DFT results

| crystal | system | functional | result |
|---|---|---|---|
| transition state of the gas-phase protolysis Pt(CH3)3Cp + HI → Pt(CH3)2CpI + CH4 | S = 0 pathway, step 1 of 2 | ωB97X-D3(BJ) | Pt-C distance (bond that the reaction breaks) 2.23 Å; Pt-C Mayer bond order (bond that the reaction breaks) 0.61; H-I distance (bond that the reaction breaks) 2.16 Å; H-I Mayer bond order (bond that the reaction breaks) 0.46; Pt-I distance (bond that the reaction forms) 3.67 Å; Pt-I Mayer bond order (bond that the reaction forms) 0.09 |
| the reactant complex of the gas-phase protolysis Pt(CH3)(OH)(CO)2 + H2O → Pt(OH)2(CO)2 + CH4 | singlet | ωB97X-D3(BJ) | Pt-C distance (bond that the reaction breaks) 2.06 Å; Pt-C Mayer bond order (bond that the reaction breaks) 0.90; H-O distance (bond that the reaction breaks) 0.98 Å; H-O Mayer bond order (bond that the reaction breaks) 0.96; Pt-O distance (bond that the reaction forms) 3.48 Å; Pt-O Mayer bond order (bond that the reaction forms) 0.00 |
| the gas-phase protolysis Pt(CH3)(cod)(OH) + H2O → Pt(cod)(OH)2 + CH4 | cod: 1,5-cyclooctadiene | ωB97X-D3(BJ) | Pt-C distance (reacting bond in the first reactant) 2.04 Å; Pt-C Mayer bond order (reacting bond in the first reactant) 0.93; Hirshfeld charge on the Pt in the first reactant 0.43 e; H-O distance (reacting bond in the second reactant) 0.96 Å; H-O Mayer bond order (reacting bond in the second reactant) 1.00 |